Computed values

formula & space group & method & result \\
\hline
Ca$_3$GeSe$_2$S$_2$ & P2$_1$ & r2SCAN+rVV10 & G-modulus 32 GPa; modulus of elasticity in tension 78 GPa \\
Mg$_{24}$Ti$_5$RuN$_{24}$ & P1 & r2SCANh & computed electronic band gap 1.33 eV \\